Q: What does r²SCAN+rVV10 give for a-Se50As27Sb23 (remark: a learned potential made the glass; this method failed its lab check; its conductivities tend to be low)?
A: The κAF at 300 K is 0.162 W m-1 K-1 and the thermal diffusivity (300 K) is 0.119 mm²/s.

Task: estimate the r²SCAN+rVV10 result for a-Al2O3-SiO2-P2O5-Li2O (molar ratio 36.4:45:11.6:7) (remark: a learned potential made the glass; this method failed its lab check; its conductivities tend to be low).
Answer: κAF at 300 K 0.959 W m-1 K-1 and thermal diffusivity (300 K) 0.470 mm²/s

Task: estimate the r²SCAN+rVV10 result for amorphous Si50Al21La17Sr12 oxide (remark: a learned potential made the glass; this method failed its lab check; its conductivities tend to be low).
Answer: κAF at 300 K 0.727 W m-1 K-1 and thermal diffusivity (300 K) 0.364 mm²/s

Q: What does r²SCAN+rVV10 give for a-Ge39S38Sb23 (remark: a learned potential made the glass; this method failed its lab check; its conductivities tend to be low)?
A: The κAF at 300 K is 0.200 W m-1 K-1 and the thermal diffusivity (300 K) is 0.135 mm²/s.

Task: estimate the r²SCAN+rVV10 result for a-B60N32Si8 (density 2.116 g/cm³) (remark: a learned potential made the glass; this method failed its lab check; its conductivities tend to be low).
Answer: κAF at 300 K 1.27 W m-1 K-1 and thermal diffusivity (300 K) 0.648 mm²/s

Task: estimate the r²SCAN+rVV10 result for a-Ga2O3-In2O3-ZnO (40.9 mol% In2O3 and 18.2 mol% ZnO, balance Ga2O3) (remark: a learned potential made the glass; this method failed its lab check; its conductivities tend to be low).
Answer: κAF at 300 K 0.828 W m-1 K-1 and thermal diffusivity (300 K) 0.319 mm²/s

Q: What does r²SCAN+rVV10 give for a-Si0.23B0.42N0.12H0.23 (density 1.703 g/cm³) (remark: a learned potential made the glass; this method failed its lab check; its conductivities tend to be low)?
A: The κAF at 300 K is 0.533 W m-1 K-1 and the thermal diffusivity (300 K) is 0.321 mm²/s.

Q: What does r²SCAN+rVV10 give for a-SiO2-CaO-B2O3-Al2O3 (molar ratio 59:25.4:8.1:7.5) (remark: a learned potential made the glass; this method failed its lab check; its conductivities tend to be low)?
A: The κAF at 300 K is 0.811 W m-1 K-1 and the thermal diffusivity (300 K) is 0.437 mm²/s.

Task: estimate the r²SCAN+rVV10 result for amorphous Si29S71 (remark: a learned potential made the glass; this method failed its lab check; its conductivities tend to be low).
Answer: κAF at 300 K 0.232 W m-1 K-1 and thermal diffusivity (300 K) 0.198 mm²/s

Q: What does r²SCAN+rVV10 give for a-Ge46Se38In16 (remark: a learned potential made the glass; this method failed its lab check; its conductivities tend to be low)?
A: The κAF at 300 K is 0.235 W m-1 K-1 and the thermal diffusivity (300 K) is 0.153 mm²/s.

Q: What does r²SCAN+rVV10 give for amorphous Sb25Si20Ge13Se42 (remark: a learned potential made the glass; this method failed its lab check; its conductivities tend to be low)?
A: The κAF at 300 K is 0.146 W m-1 K-1 and the thermal diffusivity (300 K) is 0.114 mm²/s.

Task: estimate the r²SCAN+rVV10 result for a-Si0.2C0.54H0.26 (density 1.998 g/cm³) (remark: a learned potential made the glass; this method failed its lab check; its conductivities tend to be low).
Answer: κAF at 300 K 0.762 W m-1 K-1 and thermal diffusivity (300 K) 0.438 mm²/s

Q: What does r²SCAN+rVV10 give for a-SnO2-In2O3-ZrO2-Ga2O3 (molar ratio 37.7:18.2:32.5:11.7) (remark: a learned potential made the glass; this method failed its lab check; its conductivities tend to be low)?
A: The κAF at 300 K is 0.875 W m-1 K-1 and the thermal diffusivity (300 K) is 0.351 mm²/s.

Q: What does r²SCAN+rVV10 give for amorphous Hf67Ti27Zn6 oxide (remark: a learned potential made the glass; this method failed its lab check; its conductivities tend to be low)?
A: The κAF at 300 K is 0.843 W m-1 K-1 and the thermal diffusivity (300 K) is 0.329 mm²/s.

Task: estimate the r²SCAN+rVV10 result for a-Al2O3-La2O3-HfO2 (molar ratio 29.2:24.6:46.2) (remark: a learned potential made the glass; this method failed its lab check; its conductivities tend to be low).
Answer: κAF at 300 K 0.769 W m-1 K-1 and thermal diffusivity (300 K) 0.334 mm²/s

Q: What does r²SCAN+rVV10 give for a-Si0.37B0.18C0.05H0.4 (density 1.777 g/cm³) (remark: a learned potential made the glass; the alloy has partly unmixed; this method failed its lab check; its conductivities tend to be low)?
A: The κAF at 300 K is 0.441 W m-1 K-1 and the thermal diffusivity (300 K) is 0.247 mm²/s.

Task: estimate the r²SCAN+rVV10 result for a-Si0.21C0.72H0.07 (density 1.979 g/cm³) (remark: a learned potential made the glass; this method failed its lab check; its conductivities tend to be low).
Answer: κAF at 300 K 0.989 W m-1 K-1 and thermal diffusivity (300 K) 0.626 mm²/s

Task: estimate the r²SCAN+rVV10 result for a-C53Si31O10H6 (density 2.655 g/cm³) (remark: a learned potential made the glass; this method failed its lab check; its conductivities tend to be low).
Answer: κAF at 300 K 1.05 W m-1 K-1 and thermal diffusivity (300 K) 0.519 mm²/s

Task: estimate the r²SCAN+rVV10 result for amorphous Ge28Ga17Se55 (remark: a learned potential made the glass; this method failed its lab check; its conductivities tend to be low).
Answer: κAF at 300 K 0.216 W m-1 K-1 and thermal diffusivity (300 K) 0.145 mm²/s

Q: What does r²SCAN+rVV10 give for amorphous In32Zn30Zr23Hf15 oxide (remark: a learned potential made the glass; this method failed its lab check; its conductivities tend to be low)?
A: The κAF at 300 K is 0.852 W m-1 K-1 and the thermal diffusivity (300 K) is 0.328 mm²/s.

Task: estimate the r²SCAN+rVV10 result for a-Hf0.83Lu0.12Al0.05O0.77N0.77 (remark: a learned potential made the glass; this method failed its lab check; its conductivities tend to be low).
Answer: κAF at 300 K 0.780 W m-1 K-1 and thermal diffusivity (300 K) 0.325 mm²/s

Q: What does r²SCAN+rVV10 give for a-Ta2O5-HfO2-SiO2 (molar ratio 31.6:52.6:15.8) (remark: a learned potential made the glass; this method failed its lab check; its conductivities tend to be low)?
A: The κAF at 300 K is 0.660 W m-1 K-1 and the thermal diffusivity (300 K) is 0.297 mm²/s.

Q: What does r²SCAN+rVV10 give for a-(In2O3)0.805(SnO2)0.165(ZnO)0.031 (remark: a learned potential made the glass; this method failed its lab check; its conductivities tend to be low)?
A: The κAF at 300 K is 0.813 W m-1 K-1 and the thermal diffusivity (300 K) is 0.326 mm²/s.

Task: estimate the r²SCAN+rVV10 result for a-Ge25Se75 (remark: a learned potential made the glass; this method failed its lab check; its conductivities tend to be low).
Answer: κAF at 300 K 0.143 W m-1 K-1 and thermal diffusivity (300 K) 0.112 mm²/s